Simulation summary

Compound	System	Functional	Result
first transition state in the aqueous cleavage of the Ge-O bond of Ge(OH)3-OSiH3 (a cluster model of SiGe's oxide) by acid hydrolysis with H3O⁺	no further explicit waters, etchant at 1 mol/L, associative path; at this point: Ge-O forms and H transfer	B3LYP-D4/C-PCM	distance between the central Ge and the leaving O 1.913 Å; imaginary frequency (absolute value) 69 cm-1; length of the partially formed Ge-O bond 2.320 Å; ∠(forming bond, bond to LG) 73 °
second transition state in the aqueous cleavage of the Ge-O bond of Ge(OH)3-OH by OH⁻	3 further explicit waters, etchant at 1 mol/L, associative path; at this point: Ge-O breaks and 2 H transfers	B3LYP-D4/C-PCM	distance between the central Ge and the leaving O 2.418 Å; imaginary frequency (absolute value) 112 cm-1